r²SCAN predicts that Ho5O4(TeO3)2Cl3 (space group C2/m) has an enthalpy of formation of -2.95 eV/atom.

r²SCAN predicts that CdCeO8V2 (space group No. 119) has a NN V–O separation of 1.71 Å, a NN Ce–O separation of 2.28 Å and a NN Cd–O separation of 2.31 Å.

r²SCAN gives BaAu2F8 (space group I-4) an effective mass of conduction electrons within the a–b plane of 11 m_0 and a me* along c of 30 m_0.

r²SCAN gives In3Na4NpS8 (space group No. 166) a volume per atom of 21.9 Å^3/atom.

r²SCAN predicts that HfSc5Zn6 (space group No. 65) has an average QTAIM atomic volume of Sc of 12.2 Å^3, an average QTAIM atomic volume of Hf of 18.1 Å^3 and an average QTAIM atomic volume of Zn of 23.5 Å^3.

r²SCAN predicts that BaSn2 (space group No. 141) has a real permittivity ε′ at 633 nm of 0.89 and an imaginary part of the relative permittivity at 633 nm of 8.8.

HSE06 gives CsKCdF4 (space group I4mm) a calculated band-gap energy of 6.01 eV.

r²SCAN predicts that YMn2Si3 (space group Cmcm) has a NN Mn–Si separation of 2.33 Å, a NN Si–Si separation of 2.37 Å and a NN Y–Si separation of 2.95 Å.